Al in place of Ru at the RuAl(110) / 3C-SiC(111) (Si-terminated) coincidence interface, one antisite atom per 1.64 nm², matched at 13:20 surface cells, rotated by 16.1°, SiC strained by 0.8% and -1.3% by r²SCAN (remark: this method missed its lab check; an idealized interface, with no sites tried inside the SiC; the host has moments that may be an artifact; includes a transfer of charge that parted faces wouldn't have) => Rice–Wang change in the work of separation per antisite atom on the SiC fracture surface (negative if embrittling) -0.09 eV, change in the work of separation per unit area for an antisite atom on the SiC fracture surface -0.01 J/m²